Calculations on tetrakis(ethylmethylamido)hafnium adsorbed on a full inhibitor layer of butylphosphonic acid (bound by BuPO3H2 + OH* → PC4H10O3* + H2O; 3.4 per nm²), less one molecule per cell, on a-SiO2 with a surface OH coverage of 4.1 per nm² (1.45 nm² supercell, gas pressure 10 Pa) with transition-state theory on rev-vdW-DF2//r2SCAN+rVV10 (remark: not checked against measurements; one patch of a glass that a learned potential made; the slab has a lower form; with estimated vibrations) yield a log10 of the equilibrium fractional coverage by the intact molecule at 250 °C, ignoring reactions of -8.5. Calculations on one Mo atom filling a single Co vacancy 0.7 Å beneath the Si-terminated (111) facet of CoSi2 with rev-vdW-DF2 (remark: this method missed its lab check on pure metals; the thin clean slab is slightly more stable with its upper planes slid) yield an energy to replace one cobalt atom with molybdenum, using solid molybdenum and ferromagnetic solid cobalt as reservoirs of 1.59 eV. Calculations on a Sb-for-Al substitution (SbAl) in alpha-Al2O3 (R-3c, rhombohedral) (μ_tot(q = 0) = 0 μB, μ_tot(q = -1) = 1 μB) with DD-r2SCAN yield a mass-weighted displacement ΔQ between charge states 0 and -1 of 4.43 amu^½ Å and a max. atomic displacement, 0/-1 of 0.36 Å. Calculations on the MnP-type NiSi(010) / 7 atomic planes of N-terminated rock-salt TiN(111) / bcc W(110) junction (listed bottom to top, 4:15:16 surface-cell match, strain ≤ 4.1%, close-packed rows parallel) with r²SCAN (remark: an idealized interface; a lower structure may exist) yield an interlayer distance from the TiN to the overlying W of 1.33 Å, a shortest N–W interatomic distance at the upper W/TiN interface of 2.09 Å and a shortest Ti–W interatomic distance at the upper W/TiN interface of 2.72 Å. With unimolecular rate theory on ωB97M(2)//PBE0-D3(BJ), we obtain for gaseous Sc(acac)3 (10 Pa in 100 Pa of N2, acac: acetylacetonate) (remark: the same calculation in ωB97M-V missed its lab check on main-group rates) a log10(k_max / s⁻¹) for total one-step unimolecular decomposition at 100 °C, with k_max an upper bound of -21.9, a log10(k_max / s⁻¹) for total one-step unimolecular decomposition at 200 °C, with k_max an upper bound of -13.0, a log10(k_max / s⁻¹) for total one-step unimolecular decomposition at 300 °C, with k_max an upper bound of -7.3, a log10(k_max / s⁻¹) for total one-step unimolecular decomposition at 400 °C, with k_max an upper bound of -3.2 and a conservative (lower-bound) decomposition temperature, total one-step unimolecular rate of 0.01 s⁻¹ of 435 °C. With rev-vdW-DF2//r2SCAN+rVV10, we obtain for the reaction O(surface) + Cl2(g) → 2 Cl(surface) + 1/2 O2(g) on anatase TiO2(101) following replacement of oxygen by chlorine on the bare surface, 7.8 O/nm² removed and 2 Cl added per O (cell area 1.16 nm²) (remark: not checked against measurements; a rebuilt layer, which a real surface needn't reach) an average ΔE of reaction over the coverage range from zero to the present coverage of 0.23 eV. Calculations on Th at the coincidence interface of Ir(111) with N-terminated WC-type TaN(0001) (one solute atom per 1.02 nm², matched at 16:13 surface cells, rotated by 13.9°, TaN strained by 2.7% and 2.7%) with r²SCAN (remark: this method missed its lab check; an idealized interface, with no sites tried inside the TaN; the fracture surfaces are metastable) yield a change in ideal work of separation per segregant atom, Rice-Wang thermodynamic model, segregant on the Ir fracture surface (negative if embrittling) of -0.35 eV and a change in ideal work of separation per area, solute remaining on the Ir surface of -0.05 J/m². With transition-state theory on optB88-vdW//r2SCAN+rVV10, we obtain for bis(cyclopentadienyl)dihydridomolybdenum adsorbed on a full inhibitor layer of (dimethylamino)trimethylsilane (bound by SiMe3(NMe2) → SiC5H14N* + ½ H2; 2.0 per nm²), less one molecule per cell, on clean Mo(110) surface (supercell area of 1.54 nm²) (remark: not checked against measurements; with estimated vibrations) a k_B T² d ln k_des/dT for molecular desorption at 250 °C of 2.73 eV, a log10 k_des (k_des in s⁻¹) for desorption of the intact molecule at 150 °C of -14.1, a log10 k_des (k_des in s⁻¹) for desorption of the intact molecule at 250 °C of -7.8 and a log10 k_des (k_des in s⁻¹) for desorption of the intact molecule at 350 °C of -3.6. Calculations on the reaction C2H5O* → C2H4O + H* at a full inhibitor layer of ethanol (bound by EtOH → C2H5O* + ½ H2; 4.2 per nm²) on clean Pt(111) surface (supercell area of 1.67 nm²) with transition-state theory on r2SCAN+rVV10 (remark: this method missed its lab check on layers' densities and losses; other bonds change too; the loss may only thin the layer) yield a common logarithm of the net per-site reaction rate in s⁻¹ at 150 °C, competition from other reactions ignored of 1.9, a common logarithm of the net per-site reaction rate in s⁻¹ at 250 °C, competition from other reactions ignored of 4.9, a common logarithm of the net per-site reaction rate in s⁻¹ at 350 °C, competition from other reactions ignored of 6.7 and a common logarithm of the net per-site reaction rate in s⁻¹ at 450 °C, competition from other reactions ignored of 7.7. With harmonic transition-state theory on optB88-vdW//rev-vdW-DF2, we obtain for the splitting of adsorbed CH3I into adsorbed CH3 and one iodine adatom on the silicon-terminated (10-11) plane of hexagonal MoSi2 (remark: the same calculation in rev-vdW-DF2 missed its lab check on barriers) a log10 k_fwd (s⁻¹) at 200 °C of 5.5, a log10 k_fwd (s⁻¹) at 300 °C of 6.6, a log10 k_fwd (s⁻¹) at 400 °C of 7.4 and a log10 of the reactive uptake coefficient per gas-surface collision at T = 300 °C of -3.8. Calculations on the reaction AlH2(EtCp)* → AlH2* + (EtCp)* on Al/Ir-terminated IrAl(110) with harmonic transition-state theory on optB88-vdW//rev-vdW-DF2 (remark: the same calculation in rev-vdW-DF2 missed its lab check on barriers; a bond is so stretched that an adsorbate may be little more than its pieces; a pose with a barely broken bond is lower; the path may rise further; only an estimate, as no saddle converged) yield a log10 k_fwd (s⁻¹) at 200 °C of 11.7, a log10 k_fwd (s⁻¹) at 300 °C of 11.8 and a log10 k_fwd (s⁻¹) at 400 °C of 11.9. Calculations on a C atom (in C11H22HfN3; bonded to 2 C and Hf, and to Al and Ru of the surface) of reacted HfCp(NMe2)3 (split into C11H22HfN3 (on Al and Ru) and H (on Ru)) on bare RuAl(110) (coverage 1.00 per nm²) with PBEsol ΔSCF on r2SCAN+rVV10 geometries (remark: not checked against measurements; other products may be lower) yield a core-level C 1s binding-energy shift (relative to C bonded to H, 2 C and Hf in gaseous HfCp(NMe2)3, after adding the adsorbate-free surface's work function) of -1.24 eV. With r²SCAN, we obtain for Zn-Hf co-doped wurtzite Al0.75Sc0.25N with 4.17% Zn and 4.17% Hf on the cation sites (stress-free, Al32Sc12Hf2Zn2N48 SQS supercell, one configuration, monodomain) (remark: the same calculation in r2SCAN+rVV10 missed its lab check) a piezoelectric tensor component d33 of 16.2 pm/V, a piezoelectric tensor component d31 of -6.0 pm/V, a piezoelectric tensor component d15 of -2.7 pm/V and a film piezoelectric modulus d33,f under substrate clamping, along c of 9.62 pm/V. With HISS, we obtain for a vacancy of O in cubic Y2O3 (Ia-3) (net spin 0 μB at charge 0 and 1 μB at charge -1) (remark: the host also self-traps holes; such values missed their lab check) a free-to-bound emission linewidth at 0 K (hole capture in charge state -1) of 0.48 eV. Calculations on the surface dissociation step CH2CCHCC* + * → CHCCHCC* + H* on Al/Ni-terminated NiAl(110) with RPBE//rev-vdW-DF2 yield an activation energy from the adsorbed reactant of 1.23 eV. With harmonic transition-state theory on r2SCAN+rVV10//rev-vdW-DF2, we obtain for the reaction C2H2* → 2 CH* on Rh(111) precovered with 11.9 O per nm² (1.01 nm² cell) (remark: the same calculation in rev-vdW-DF2 missed its lab check on clean surfaces' barriers; the layer rearranges into a higher form than its reference, and a lower one may exist; any barrier to entering the layer is left out; the slab's lower magnetic state isn't used) a log10 of the reactive sticking probability at 300 °C, assuming no blocking by the layer of -0.1. Calculations on the Zn-Zn pair (ZnGa–ZnGa) in ZnGaInO4 (P2/m, monoclinic) (Ga and Zn ordered in rows, charge 0, spin 1, about C2h symmetry, nucleus: O with 1 Zn at 1.93 Å and 3 In at 2.17 to 2.20 Å, 2.92 Å from the atom with the most spin, mean of 2 alike) with DD-PBE0 on HSE06 geometries yield a ¹⁷O isotropic hyperfine coupling constant of -3.46 MHz, a uniaxial hyperfine constant b of the oxygen-17 nucleus (A∥ = a + 2b) of -3.45 MHz, a ¹⁷O quadrupolar coupling constant C_Q of -0.99 MHz and a net unpaired spin inside the atomic Voronoi polyhedron of 0.041 electrons. Calculations on Al(Me-amd)Cl2* → Al(Me-amd)Cl* + Cl* on the Al/Co-terminated CoAl(110) surface (Me-amd: N,N'-dimethylacetamidinate) with harmonic transition-state theory on RPBE//rev-vdW-DF2 (remark: close to its periodic image, so may depend on the cell's size) yield a log10 k_fwd (s⁻¹) at 200 °C of 10.0, a log10 k_fwd (s⁻¹) at 300 °C of 10.5, a log10 k_fwd (s⁻¹) at 400 °C of 10.8, a log10(k_rev/s⁻¹) at 300 °C, per site at unit coverages of 1.6 and a log10 of the reactive uptake coefficient per gas-surface collision at T = 300 °C of -10.8. With LAK on r2SCAN geometries, we obtain for an O atom (bonded to 3 Ga; 3.81 Å from the defect) at an O vacancy holding one H (charge -1; as H on metal; the missing O was bonded to 3 Ga; nearest metals Ga at 1.5 Å, Ga at 1.7 Å, Ga at 2.2 Å, Ga at 2.9 Å and Ga at 3.4 Å) in amorphous Ga2O3 (remark: such values missed their lab check; a learned potential made the glass; metals trap two of the electrons, and in HSE06 such forms are almost never as stable as charge +1; includes a lasting rearrangement of the glass) a ¹⁷O quadrupole coupling constant (C_Q) of 3.65 MHz. With GGA-PBEsol, we obtain for a single Ir adatom on Ir(111) with 25% of the surface-layer atoms replaced by Cr (remark: the added element's arrangement is assumed) a shortest interatomic distance to Ir at the top of the lowest hopping barrier of 2.38 Å, an adatom height at the transition state of the easiest hop, relative to the clean surface's outermost atom of 1.88 Å, a net Bader charge at the saddle point of the lowest-energy hopping path of -0.19 e and a magnitude of the adatom's Hirshfeld magnetic moment (spin only) at the easiest hop's transition state of 0.32 μB. With binary-encounter-Bethe (BEB) theory on Hartree-Fock orbitals with an ωB97M-V threshold, we obtain for gaseous Si(SiMe3)F2 (name: difluoro(trimethylsilyl)silicon) (remark: not checked against measurements) a peak electron-impact TICS of 15.9 Å² and an energy of the electron-impact ionisation cross-section maximum of 78 eV. Calculations on a gain peak (mostly the symmetric B-H stretch of BH2 bonded to Ge and Si) in the infrared difference spectrum (after less before, reacting groups only, field normal to the surface, 20 cm-1 line width) of the step BH3(g) + H* → BH2* + H2(g) (at a surface Ge atom next to Si) on H-covered Si(001)-2×1 (2.4 nm² cell) with r2SCAN+rVV10 (remark: not checked against measurements; this method's intensities are noisy on Si and Ge, and weak ones by twofold or more; the product may have lower forms) yield an infrared intensity per cell of a single line as high as the gain peak of 4.3 km/mol. With r2SCAN+rVV10+SOC, we obtain for Hf adatom on a freestanding 2H-WSe2 monolayer (remark: the same atoms are lower as another defect; such values missed their lab check) a (1+/0) level relative to the valence band maximum of 0.79 eV, a (1+/0) level's depth below the conduction band minimum of 0.62 eV, an ε(+1/0) − E_vac of -4.30 eV, a (0/1-) level relative to the valence band maximum of 1.66 eV, a (0/1-) level's depth below the conduction band minimum of -0.25 eV and an ε(0/-1) − E_vac of -3.43 eV. With GGA-PBEsol, we obtain for polar orthorhombic (Pca21) HfO2 with Er on 6.25% of the cation sites and compensating vacancies on 1.56% of the O sites (stress-free, one quasi-random Hf30Er2O63 cell) (remark: not checked against measurements) a tr(ε_∞)/3 of 5.07.